Calculated properties

1. low quartz (silica), point defect S_O, C1 geometry, q = 0: HSE06 at r2SCAN's lattice mean S–Si distance (defect S to 2 Si neighbours) 2.073 Å